According to HSE06, the (Mn_i–Au_Si) defect complex in diamond cubic Si (charge -1, spin 5/2, about C3v symmetry, nucleus: Au with 4 Si at 2.33 to 2.43 Å and 1 Mn at 2.52 Å, part of the defect, 2.52 Å from the atom with the most spin) (remark: transition-metal guests' couplings missed their lab check; sensitive to the k-mesh) has a smallest-magnitude principal value of the ¹⁹⁷Au hyperfine tensor of 0.52 MHz, a middle-magnitude ¹⁹⁷Au hyperfine A-tensor eigenvalue of 0.52 MHz, a largest-magnitude principal value of the ¹⁹⁷Au hyperfine tensor of -1.77 MHz and a core-polarization contribution to the isotropic ¹⁹⁷Au hyperfine coupling of -0.64 MHz.